{"compound": "P21/c Ag2SiS3(001) on a Fm-3m CaO(100) substrate", "method": "r2SCAN+rVV10", "interfacial work of separation [J/m2]": 0.586, "d_min (film–substrate) [angstrom]": 2.26, "dipole-induced potential shift at the interface [eV]": 1.10}
{"compound": "film of Sb(0001) on LaAlO3(10−14) (rhombohedral perovskite type)", "method": "r2SCAN+rVV10 with HSE06 band edges", "n-type Schottky barrier [eV]": 2.00}
{"compound": "Sr3Au on amorphous HfO2", "method": "r2SCAN", "remark": "a learned potential made the glass", "electrode work function (WF) after interface cleavage [eV]": 2.57}
{"compound": "P21/m HfSe3(101) on P4/nmm WO3(001), fit 2", "method": "r2SCAN+rVV10 with HSE06 band edges", "valence-band edge of the film above that of the substrate [eV]": 2.00, "conduction-band edge of the film above that of the substrate [eV]": 1.17}
{"compound": "Fm-3m Au(111) on a R-3c TeO3(0001) substrate", "method": "r2SCAN+rVV10", "remark": "this method failed a lab check: work of separation", "interfacial work of separation [J/m2]": 1.60}
{"compound": "AgNbO3/NaNbO3 interface, pseudomorphic on BiGa0.5Sc0.5O3(001)", "method": "a dielectric-dependent hybrid with spin–orbit coupling", "remark": "this method failed a lab check: barrier for electrons", "conduction-band edge of the second layer above that of the first layer [eV]": 0.292}
{"compound": "P63/mmc Zr(10-10) on a P63/mmc InSe(0001) substrate", "method": "r2SCAN+rVV10", "remark": "this method failed a lab check: work of separation", "interfacial work of separation [J/m2]": 2.51}
{"compound": "Sr3Lu4O9", "space_group": "R32, rhombohedral", "system": "(02-27)-oriented surface", "method": "r2SCAN", "surface formation energy [J/m2]": 1.10}